Computed values

Formula	Symmetry	Case	Theory	Remark	Result
LiNbO2	P63/mmc, #194	-2.4% uniaxial strain along [11-20]	TASK	-	mh* (harmonic average over directions) 0.674 m_e
orthorhombic ZnGeN2	Pna21	+1% uniaxial strain along [001]	PBEsol+D3(BJ)	-	mh* (harmonic average over directions) 0.487 m_e
half-Heusler AsCoTi	-	-	SCAN	doubtful	mh* (harmonic average over directions) 0.654 m_e
C5Cl2BrI2N	P21/c	-	DFT-LDA	-	mh* (harmonic average over directions) 1.562 m_e; shear modulus (VRH average) 5.15 GPa; Young's modulus (Voigt–Reuss–Hill average) 13.85 GPa; Poisson's ratio (Hill) 0.345
CsKSeTe	P3m1, #156	-	DFT (PBEsol)	doubtful	mh* (harmonic average over directions) 1.526 m_e
C4O2S4	P21/c, #14	-	rVV10	-	mh* (harmonic average over directions) 3.009 m_e
C3I3N3	R-3c, #167	at 3 GPa	HSE06+D3	doubtful	mh* (harmonic average over directions) 2.116 m_e
CaGeIn2O6	R-3, #148	-	AK13	doubtful	mh* (harmonic average over directions) 3.418 m_e